DFT (LDA) run on Ti4Ta4SiGe3 (Amm2, no. 38) finished: electronic DOS in a window of about ±0.4 eV centered on the Fermi energy = 0.627 states/eV per atom
r²SCAN+D3(BJ) run on Ir3RhCu (Cm, no. 8) finished: electronic DOS in a window of about ±0.4 eV centered on the Fermi energy = 0.919 states/eV per atom
vdW-DF-cx run on WMo2O8 (P-3m1, no. 164), +1.5% biaxial strain in the (0001) plane (remark: doubtful: it relaxed to a cell whose proportions differ from the given one's by over 8%) finished: electronic DOS in a window of about ±0.4 eV centered on the Fermi energy = 0.319 states/eV per atom, energy difference ΔE with respect to the unstrained lattice = 2.134 meV/atom, ⟨σ∥⟩ (tension positive) = 1.504 GPa
TM run on Mn4Pt4BiSb3 (P-43m, no. 215) finished: electronic DOS in a window of about ±0.4 eV centered on the Fermi energy = 0.297 states/eV per atom, spin polarization ratio near the Fermi energy = 57.42 %, largest atomic spin magnetic moment = 3.917 μB
r²SCAN+D3(BJ) run on SrPtSb-type BaPtAs finished: electronic DOS in a window of about ±0.4 eV centered on the Fermi energy = 0.630 states/eV per atom
DFT-r2SCAN run on BaSrRuCdO6 (Cm) finished: electronic DOS in a window of about ±0.4 eV centered on the Fermi energy = 0.354 states/eV per atom, spin polarization ratio near the Fermi energy = 98.53 %, max. Γ phonon freq. (computed cell) = 728.7 1/cm, largest atomic spin magnetic moment = 1.205 μB, alloy formation enthalpy from the C2/m parent compounds Sr2RuCdO6 and Ba2RuCdO6 = 8.553 meV/atom
SCAN run on Zr3NbO8 (P-43m, no. 215) finished: electronic DOS in a window of about ±0.4 eV centered on the Fermi energy = 0.447 states/eV per atom
DFT-HSE06 run on Ba2Au4AlGaGe2 (C222, no. 21) finished: electronic DOS in a window of about ±0.4 eV centered on the Fermi energy = 0.385 states/eV per atom, alloy formation enthalpy from the I-4m2 parent compounds BaAu2GaGe and BaAu2AlGe = -1.120 meV/atom
rVV10 run on MoTe3S8 (R-3m, no. 166) finished: electronic DOS in a window of about ±0.4 eV centered on the Fermi energy = 0.380 states/eV per atom, spin polarization ratio near the Fermi energy = 1.05 %, Voigt–Reuss–Hill shear modulus = 16.67 GPa, VRH Young's modulus = 43.10 GPa, single-crystal elastic constant C11 = 102.1 GPa, single-crystal elastic constant C12 = 31.82 GPa
DFT-r2SCAN run on ZrNbWN3 (P-3m1, no. 164) finished: electronic DOS in a window of about ±0.4 eV centered on the Fermi energy = 0.359 states/eV per atom
OFR2 run on AgMg3Zn2 (Amm2, no. 38) finished: electronic DOS in a window of about ±0.4 eV centered on the Fermi energy = 0.259 states/eV per atom, alloy formation enthalpy from the P-62m parent compounds AgZn5 and AgMg5 = -32.85 meV/atom
DFT (LDA) run on Ti2MoWGe4Si4 (C222, no. 21) finished: electronic DOS in a window of about ±0.4 eV centered on the Fermi energy = 0.382 states/eV per atom
DFT (LDA) run on In2Ge2ScGaTe6 (C2) finished: electronic DOS in a window of about ±0.4 eV centered on the Fermi energy = 0.323 states/eV per atom
DFT-HSE06 run on TaIn2F8 (C2/m, no. 12) finished: electronic DOS in a window of about ±0.4 eV centered on the Fermi energy = 0.043 states/eV per atom
OFR2 run on Ru4TiO8 (C2/m, no. 12) finished: electronic DOS in a window of about ±0.4 eV centered on the Fermi energy = 0.550 states/eV per atom
HISS run on CoGe2 (Cmce, no. 64) finished: electronic DOS in a window of about ±0.4 eV centered on the Fermi energy = 0.226 states/eV per atom
BEEF-vdW run on FeCu5Pt2 (I4/mmm, no. 139) (remark: not the ground state) finished: electronic DOS in a window of about ±0.4 eV centered on the Fermi energy = 0.537 states/eV per atom, spin polarization ratio near the Fermi energy = -46.53 %, largest atomic spin magnetic moment = 3.026 μB
DFT-PBEsol run on SnSi4Ge2C (Pm, no. 6) finished: electronic DOS in a window of about ±0.4 eV centered on the Fermi energy = 0.158 states/eV per atom, max. Γ phonon freq. (computed cell) = 749.1 1/cm, alloy formation enthalpy from the Pm parent compounds SnSi6C and SnGe6C = 0.749 meV/atom
DFT-HSE06 run on WMoSi4C6 (P3m1) finished: electronic DOS in a window of about ±0.4 eV centered on the Fermi energy = 0.204 states/eV per atom
DFT (LDA) run on NbSnPt2Se8 (P2/m, no. 10) finished: electronic DOS in a window of about ±0.4 eV centered on the Fermi energy = 0.330 states/eV per atom
DFT (LDA) run on TaV2C3 (P4/nmm), on the lattice of TaNb2C3 finished: electronic DOS in a window of about ±0.4 eV centered on the Fermi energy = 0.634 states/eV per atom
PBEsol+U run on Pd3CuAg2O6 (P2/m) finished: electronic DOS in a window of about ±0.4 eV centered on the Fermi energy = 0.430 states/eV per atom
vdW-DF3-opt2 run on Mg4Cu4As3P (I4mm, no. 107) finished: electronic DOS in a window of about ±0.4 eV centered on the Fermi energy = 0.078 states/eV per atom
DFT-PBEsol run on Y4Co4InGa (C2/m, no. 12) finished: electronic DOS in a window of about ±0.4 eV centered on the Fermi energy = 0.865 states/eV per atom, spin polarization ratio near the Fermi energy = -4.32 %, Voigt–Reuss–Hill shear modulus = 39.18 GPa, VRH Young's modulus = 104.1 GPa, max. Γ phonon freq. (computed cell) = 240.9 1/cm, largest atomic spin magnetic moment = 0.259 μB